Simulation summary

Formula & Space group & Case & Method & Lattice parameter along the a axis [angstrom] & Unit-cell edge length c [angstrom] & Crystal density [g/cm3] & Mean nearest-neighbour distance [angstrom] & Shortest Al–neighbor distance in the first coordination shell [angstrom] & Longest Al bond length in the first coordination shell [angstrom] \\
\hline
tetragonal La2ScAlO6 & P4/mmm, no. 123 & at 3 GPa & PBE & 3.951 & 7.765 & 6.106 & 2.078 & 1.818 & 1.976 \\